Calculated properties

formula & space group & system & theory & remark & total magnetic moment per atom [μ_B/atom] \\
\hline
(010)-oriented Ti$_{2}$TaNbO$_{8}$ surface & Immm & film thickness 9.9 Å & DFT-PBEsol & - & 0.12 \\
InMnF$_{3}$ & Ama2 & - & HISS & not the ground state & 1.00 \\
(100)-oriented Co$_{4}$Ni$_{5}$ surface & I4/mmm & film thickness 14.7 Å & SOGGA & - & 1.14 \\
Fe3Al & I4/mmm & (100) surface, 10.0 Å film & DFT-HSE06 & doubtful: the run may have ended in a false, metastable or unconverged electronic or spin state & 2.05 \\
FeIn2S4 & I-42m & - & TASK & - & 0.57 \\
NdBr$_{3}$ (neodymium tribromide) & Cmcm & sheet, 1-layer slab & rVV10 & - & 0.75 \\
SrMnF$_{6}$ & R-3m & - & AM05 & - & 0.38 \\
ErCrO4 & I41/a & - & DFT-HSE06 & - & 0.67 \\
CrPd$_{6}$Ru$_{2}$ & Immm & - & DFT-PBEsol & doubtful & 0.04 \\
CoTeO$_{3}$ (cobalt(II) tellurite) & Pnma & - & DFT-HSE06 & not the ground state & 0.60 \\
FeSi$_{2}$ (iron disilicide) & - & (110) film, ca. 8 Å thick, outermost iron exchanged for manganese & DFT-PBEsol & doubtful & 0.29 \\
(11-20)-oriented LaCo$_{2}$ surface & P6/mmm & film thickness 9.7 Å & AM05 & - & 0.60 \\
(11-20)-oriented KMnSbI$_{6}$ surface & P312 & film thickness 15.1 Å & DFT-HSE06 & - & 0.56 \\
RuK$_{2}$Cl$_{4}$Br$_{2}$ & I4/mmm, No. 139 & (1 0 0)-oriented surface, 10.4 Å film & DFT-HSE06 & - & 0.22 \\
BaMnPtO6 & P312 & (11-20) surface, 7.7 Å film & PBEsol+SOC & - & 0.17 \\
(100)-oriented La$_{3}$Fe$_{2}$B$_{2}$N$_{3}$ surface & I4/mmm & film thickness 5.5 Å & DFT (LDA) & - & 0.43 \\
(0001)-oriented Co$_{3}$Pd surface & P6$_{3}$/mmc & film thickness 8.2 Å & DFT-r2SCAN & - & 1.52 \\
(11-20)-oriented Co$_{3}$Zn surface & P-6m2 & film thickness 5.0 Å & HSE12s & doubtful: the cells may be in different spin or electronic states, so their differences needn't come from the stated change & 1.55 \\
FeIrB & - & (100) film, thickness ≈ 8 Å, indices referred to the ordered cell, Mn substituted for the outermost Fe & DFT-HSE06 & - & 1.10 \\
(110)-oriented zircon-type EuCrO$_{4}$ surface & - & film thickness 5.2 Å & DFT-PBEsol & - & 1.17 \\
NaLiNiO$_{2}$ & P3m1 & - & DFT (LDA) & - & 0.40 \\
LaCo$_{2}$GeN & Cmcm & - & HSEsol & - & 0.77 \\
Mn$_{12}$SiGe$_{3}$ & Pm-3m & - & DFT-PBEsol & doubtful & 0.26 \\
Sc$_{2}$Co$_{2}$Zn & - & (100) film, thickness ≈ 10 Å, indices referred to the ordered cell, Fe substituted for the outermost Co & DFT-HSE06 & - & 0.52 \\
(010)-oriented Cs$_{4}$RhO$_{4}$ surface & C2/m & film thickness 9.9 Å & r²SCAN+D3(BJ)-ATM & - & 0.33 \\
rock-salt uranium monoarsenide & - & - & rVV10 & - & 1.15 \\
Fe16IrAu & C2/m & - & EV93 & - & 2.31 \\
(0001)-oriented EuHg$_{3}$ surface & P6$_{3}$/mmc & film thickness 5.0 Å & DFT-r2SCAN & not the ground state; doubtful & 1.87 \\
CuPbF$_{6}$ & R-3 & - & DFT-r2SCAN & - & 0.12 \\
NaNpCO$_{5}$ & Pmn2$_{1}$ & - & DFT-PBEsol & - & 0.25 \\
NpI$_{3}$ (neptunium(III) iodide) & P6$_{3}$/m & - & DFT-PBEsol & not the ground state & 1.00 \\
NiFe$_{2}$Se$_{4}$ & - & (001) film, ca. 10 Å thick, outermost selenium exchanged for sulfur & DFT-r2SCAN & doubtful & 0.65 \\